Calculated properties

We ran DFT (r2SCAN) on NaBa$_2$Nb$_3$O$_{10}$ [Amm2] and found that its heat of formation is -3.01 eV atom⁻¹.
When RbMg2Mn2As3 [P4mm] is calculated with r2SCAN+rVV10, the heat of formation is -0.66 eV atom⁻¹.